Calculated properties

Within r2SCAN+rVV10, Bi(Sb) in antimonselite (Sb₂Se₃) (on the 4c site with 6 Se neighbours at a mean 2.95 Å) is found to have a distance from the Bi atom to its nearest neighbour, Se (charge +2) of 2.80 Å and a displacement of the Bi atom from the lattice site (charge +2) of 0.51 Å.